Computed values

PtFe2Pd (space group P4/mmm) | DFT-r2SCAN (remark: doubtful: the cell and its end members may not have kept one structure) | energy of mixing from PtPd3 and PtFe3 in the Pm-3m structure: -129.6 meV/atom